DFT results

Q: What does WC give for cadmium at the indium position (6-fold site) in Bi₃In₃S₈ (R3̄m, #166) (1 out of 6)?
A: The electronic DOS in a window of about ±0.4 eV centered on the Fermi energy is 0.204 states/eV per atom.

Task: estimate the r²SCAN result for a (110)-oriented surface of GaIn₂Mg (I4̄m2, #119) (8.8 Å thin film).
Answer: work function Φ 4.11 eV

Q: What does mBEEF give for a (111)-oriented surface of In₂La₆N (Fm3̄m, #225) (17.5 Å thin film) (remark: doubtful: it includes the strain energy of another functional's geometry)?
A: The E_surf is 0.71 J/m2.

Task: estimate the PET-OMat-S (machine-learned potential) result for a (101)-oriented surface of SnIr₂Sc₃ (P4/mmm, #123) (9.0 Å thin film).
Answer: E_surf 1.42 J/m2

Task: estimate the HSE result for a neutral Se vacancy (site 2 of 6) in NbWSe3Te (P3m1) (48-atom cell, from the pure elements) (remark: doubtful: it includes the strain energy of another functional's geometry).
Answer: formation energy 3.73 eV

Q: What does r2SCAN+D3(BJ) give for Hf₂S₂SeTe (Pm, #6)?
A: The calculated energy gap between occupied and unoccupied states is 0.000 eV.

Task: estimate the HSE result for Nb8W (I4/mmm) (remark: doubtful: it includes the strain energy of another functional's geometry).
Answer: formation energy from the elements 0.00 eV atom⁻¹

Q: What does r2SCAN+SOC give for PbGa₁₁Pd₂Ru₁₀ (P1, #1)?
A: The electronic DOS in a window of about ±0.4 eV centered on the Fermi energy is 0.485 states/eV per atom.